{"formula": "Ba2LaPaS6", "sg": "#14", "xc": "r²SCAN+rVV10", "electron density of states mass [m_e]": 21, "effective density of conduction states at 300 K [per cm³]": 2.4e+21, "distance to the next conduction band [eV]": 0.00, "hole mass [m_e]": 3.4, "hole density of states mass [m_e]": 6.4, "effective density of valence states at 300 K [per cm³]": 4e+20}
{"formula": "Al2SnTe", "sg": "#122", "xc": "r²SCAN+rVV10", "electron density of states mass [m_e]": 1.3, "effective density of conduction states at 300 K [per cm³]": 3.7e+19, "distance to the next conduction band [eV]": 0.00, "hole mass [m_e]": 0.49, "hole density of states mass [m_e]": 2.1, "effective density of valence states at 300 K [per cm³]": 7.5e+19}
{"formula": "Sn(NH2)2F2", "sg": "#12", "xc": "r²SCAN+rVV10", "electron density of states mass [m_e]": 0.43, "effective density of conduction states at 300 K [per cm³]": 7e+18, "distance to the next conduction band [eV]": 2.81, "hole mass [m_e]": 1.1, "hole density of states mass [m_e]": 4.7, "effective density of valence states at 300 K [per cm³]": 2.6e+20}
{"formula": "FrEuCl3", "sg": "I4/mcm", "xc": "r²SCAN+rVV10", "electron density of states mass [m_e]": 0.23, "effective density of conduction states at 300 K [per cm³]": 2.8e+18, "distance to the next conduction band of its spin [eV]": 0.26, "distance to the conduction bottom of the other spin [eV]": 0.11, "hole mass [m_e]": 16, "hole density of states mass [m_e]": 14}